PBEsol run on K₃SbTe₄ (#217), As-for-Te substitution (AsTe), 1-in-16 replacement finished: calculated E_LUMO − E_HOMO = 0.000 eV
PBE run on Al₂CaSi₂ (#164), Pb-for-Al substitution (PbAl), 1-in-12 replacement finished: density of states within about 0.4 eV of the Fermi energy = 0.157 states/eV per atom
MS2 run on Ga₈Te₃SeS₄, free-standing 2D crystal (remark: doubtful) finished: conduction band minimum below the vacuum level = 3.97 eV
PBEsol run on Cu₂SrAs₂ (#139), Au-for-Cu substitution (AuCu), 1-in-10 replacement finished: substitutional energy = 0.20 eV
PBE run on CrB-type CaSi, (001) face, 5.8 Å thick film finished: work function = 3.49 eV
CHGNet 0.3.0 (machine-learned potential) run on alpha-CsHF₂ (#140), (100) face, 6.1 Å thick film finished: surface energy γ = 0.13 J/m^2
optB88-vdW run on AlGaB₂N₄ (#156), (112̄0) face, 5.8 Å thick film finished: valence band maximum below the vacuum level = 5.38 eV
PBEsol+D3(BJ) run on CaMg₂Cl₆ (#12), free-standing 2D crystal, 1 monolayer finished: conduction band minimum below the vacuum level = 2.92 eV
PBEsol run on HgMgSeTe (#160), (112̄0) face, 4.4 Å thick film finished: valence band maximum below the vacuum level = 5.59 eV
PBE run on L12 Ni₃Pt (#221), (111) face, 8.4 Å thick film finished: surface energy γ = 1.75 J/m^2
HSE06@PBE run on Ge₂NI (#31), free-standing 2D crystal, 2 monolayers finished: calculated minimum direct band gap = 1.448 eV
PBEsol run on TiNbC2 (R-3m) finished: lattice parameter a = 3.097 angstrom, length of lattice vector c = 15.12 angstrom